| formula | symmetry | case | theory | remark | conduction-band effective mass [mₑ] |
|---|---|---|---|---|---|
| ordered W0.5Mo0.5O3 | - | 2D sheet, -1% biaxial strain in its plane | DFT (r2SCAN) | - | 0.47 |
| SnGe2SiO8 | C2 | - | DFT (PBE) | - | 0.57 |
| CuBiO2 | P3m1 | at 4 GPa | PBE+D3 | doubtful | 0.55 |
| lead hafnate (PbHfO3) | Pm-3m | on the lattice of PbTiO3 | DFT (PBEsol) | - | 0.24 |
| Na3H6TaO7 | R3 | +2.4% biaxial strain in the (0001) plane | DFT-LDA | - | 0.54 |
| Sr3Ti2SnO9 | P4/mmm | -1.2% uniaxial strain along [100] | DFT (PBE) | - | 0.64 |
| SnGe4STe4 | R3m | +1.5% biaxial strain in the (11-20) plane, other dimensions held | rev-vdW-DF2 | - | 0.29 |
| Rb3Bi | Fm-3m | at 2 GPa | DFT (PBE) | - | 0.08 |
| β-Ge3N4 | P63/m | - | r²SCAN+D3(BJ) | - | 0.26 |
| La2ScAlS6 | P4/mmm | - | DFT (PBEsol) | - | 0.33 |
| Sr2ZrHfO6 | Pmm2 | - | DFT (PBEsol) | - | 0.57 |
| MgZn5Se3Te3 | P3m1 | - | LAK | doubtful: the differences between the cells may be largely numerical noise or rounding | 0.19 |
| barium calcium tungstate (Ba2CaWO6) | I4/m | -1.5% biaxial strain in the (110) plane | DFT-LDA | doubtful | 0.78 |
| ordered Sn0.75Ge0.25O2 | Cmmm | +2% uniaxial strain along [010], other dimensions held | DFT (PBE) | - | 0.15 |
| YScH6O6 | P-6 | - | DFT (PBEsol) | - | 0.58 |
| ZnZrN2 | Ima2 | on the lattice of SnZrN2 | DFT (PBE) | - | 0.69 |
| CdI2-type vanadium dichloride | - | - | PBE+D3(BJ) | not the ground state | 1.21 |
| La3Si2N3O4 | Immm | +2.25% biaxial strain in the (001) plane | DFT (PBE) | - | 0.51 |
| ScAlSi2O7 | C2 | +1.5% biaxial strain in the (100) plane, other dimensions held | GLLB-SC | - | 0.68 |
| RbNaO | P4/nmm | - | DFT (PBEsol) | - | 0.38 |
| trigonal K3NaSe2O8 | - | +3% uniaxial strain along [1-100], other dimensions held | DFT (r2SCAN) | - | 0.56 |
| Li2TaNbO6 | C2 | - | DFT (PBEsol) | - | 1.67 |
| A-type yttrium(III) oxide | P-3m1 | - | DFT (PBEsol) | - | 0.78 |
| bismuth pentafluoride (BiF5) | P6_3/mmc | - | rev-vdW-DF2 | - | 0.69 |
| Zr3GeO8 | C2/m | - | MS2 | - | 0.62 |
| ScPb2NbO6 | Amm2 | -1.5% biaxial strain in the (100) plane | DFT (PBE) | doubtful | 1.03 |
| Ba2CaTi3O9 | P-3m1 | - | vdW-DF-C09 | - | 0.55 |
| BaSrHf2O6 | Amm2 | +2% biaxial strain in the (001) plane, other dimensions held | mBJ | - | 0.56 |
| vacancy-ordered double perovskite Rb2SnBr6 | Fm-3m | +1% biaxial strain in the (110) plane | RPBE | - | 0.59 |
| M'-YTaO4 | P2/c | - | TPSS | - | 1.71 |
| ordered In0.25Ga0.75N | P3m1 | - | TPSS | - | 0.09 |
| ordered Zr0.25Hf0.75O2 | Immm | on the lattice of ZrTi3O8 | LAK | - | 0.74 |